{"formula": "gaseous LiEt", "xc": "PBE0-D3(BJ)", "Li-C distance (centre to ligand) [Å]": 1.981, "intrinsic atomic orbital charge on the central Li [e]": 0.75, "Bader charge on the central Li [e]": 0.89}
{"formula": "gaseous LiMe", "case": "name: methyllithium", "xc": "ωB97X-D3(BJ)", "Li-C distance [Å]": 1.964}